Simulation summary

At the HSE level, a nitrogen–nitrogen defect pair (N(O)–N(O)) in magnesium monoxide (Fm-3m, No. 225) shows a metastable (2+/+) charge transition level above the VBM of 2.40 eV, a metastable (2+/+) charge transition level below the CBM of 4.15 eV, a metastable (+/0) charge transition level above the VBM of 2.36 eV, a metastable donor ionization energy (+/0) of 4.18 eV, a metastable acceptor ionization energy (0/−) of 2.17 eV and a metastable (0/−) charge transition level below the CBM of 4.37 eV.
According to HSE, diffusion of indium-site iron via indium vacancies in bixbyite diindium trioxide (q = -3, unpaired electrons: 5) has a migration energy (E_m) for three-dimensional transport of 1.88 eV and a highest saddle-point energy for solute jumps of 1.75 eV.